{"compound": "PuBr2", "space_group": "P-3m1", "method": "r2SCAN+rVV10", "net magnetic moment μ [Bohr magnetons per atom]": 2.00}
{"compound": "F6 Hg2 Tc1 Tl1", "space_group": "P2_1/m", "method": "r2SCAN+rVV10", "net magnetic moment μ [Bohr magnetons per atom]": 0.00}